{"compound": "lithium zinc phosphide", "system": "slab cut parallel to the (110) plane, about 14 Å thick", "method": "HSE06@PBE", "conduction band minimum below the vacuum level [eV]": 2.78}
{"compound": "aluminium nitride", "system": "slab cut parallel to the (11-20) plane, about 8 Å thick, with Ga for the outermost Al", "method": "vdW-DF-cx", "conduction band minimum below the vacuum level [eV]": 3.58}
{"compound": "Ge2N2O(010) surface", "space_group": "Cc", "system": "8.1 Å film", "method": "PBE", "conduction band minimum below the vacuum level [eV]": 4.85}
{"compound": "gallium mononitride", "system": "slab cut parallel to the (10-10) plane, about 11 Å thick, with In for the outermost Ga", "method": "PBEsol", "conduction band minimum below the vacuum level [eV]": 4.47}
{"compound": "InGaSSe", "space_group": "P63mc", "system": "free-standing 2D crystal, 2 layers", "method": "r2SCAN+D3(BJ)", "remark": "doubtful", "conduction band minimum below the vacuum level [eV]": 4.45}
{"compound": "calcium difluoride", "system": "slab cut parallel to the (111) plane, about 13 Å thick, with Cl for the outermost F", "method": "PBE", "conduction band minimum below the vacuum level [eV]": 3.04}
{"compound": "barium dichloride", "system": "slab cut parallel to the (001) plane, about 9 Å thick, with Br for the outermost Cl", "method": "PBEsol", "conduction band minimum below the vacuum level [eV]": 1.79}
{"compound": "zinc-blende scandium(III) nitride(110) surface", "space_group": "F-43m", "system": "6.8 Å film", "method": "HSE06", "conduction band minimum below the vacuum level [eV]": 1.81}
{"compound": "α-quartz SiO2", "space_group": "P3221", "system": "(0001) surface, 7.3 Å film", "method": "PBEsol", "conduction band minimum below the vacuum level [eV]": 4.92, "experiment": "SiO2 (phase not stated): electron affinity 0.9 eV"}
{"compound": "TiGeO4(100) surface", "space_group": "Imm2", "system": "7.4 Å film", "method": "PBEsol", "conduction band minimum below the vacuum level [eV]": 4.26}
{"compound": "aluminium antimonide(110) surface", "space_group": "F-43m", "system": "10.9 Å film", "method": "PBEsol", "conduction band minimum below the vacuum level [eV]": 4.43, "experiment": "electron affinity 3.6 eV (single crystal, (110) face, 300 K)"}
{"compound": "CaHfNP(11-20) surface", "space_group": "R3m", "system": "7.0 Å film", "method": "PBE", "conduction band minimum below the vacuum level [eV]": 2.91}
{"compound": "α-GeTe", "space_group": "R3m", "system": "(11-20) surface, 6.2 Å film", "method": "HSE06@PBE", "conduction band minimum below the vacuum level [eV]": 4.11, "experiment": "GeTe (R3m): electron affinity 4.2 eV (2e+20 carriers per cm³, from Al-Al2O3-GeTe junction, tunnelling)"}
{"compound": "2H-stannic sulfide", "system": "free-standing 2D crystal, 2 layers", "method": "HSE03", "conduction band minimum below the vacuum level [eV]": 5.05, "experiment": "SnS2 (P-3m1): electron affinity 4.16 eV (single crystal, 300 K, slight surface contamination, possible band bending, XPS and IPES)"}
{"compound": "Hf2ZrSe6", "space_group": "C2/m", "system": "free-standing 2D crystal, 2 layers", "method": "rev-vdW-DF2", "conduction band minimum below the vacuum level [eV]": 5.31}
{"compound": "InAlSe3(11-20) surface", "space_group": "R3c", "system": "10.0 Å film", "method": "PBEsol", "conduction band minimum below the vacuum level [eV]": 4.94}